GW (G₀W₀@PBE) run on Ti2CO2 in I-4m2, +3% uniaxial strain along [100] finished: calculated bandgap energy = 1.70 eV
PBE+D3(BJ) run on zinc-blende aluminium arsenide finished: directional harmonic mean hole mass ⟨1/mh*⟩⁻¹ = 0.241 m_0
HSEsol run on Sc2Ge2Se5 in P-3m1 finished: calculated bandgap energy = 1.15 eV
DFT (PBEsol) run on hcp strontium in P63/mmc (remark: doubtful) finished: average band velocity magnitude at EF = 2.342 10⁵ m/s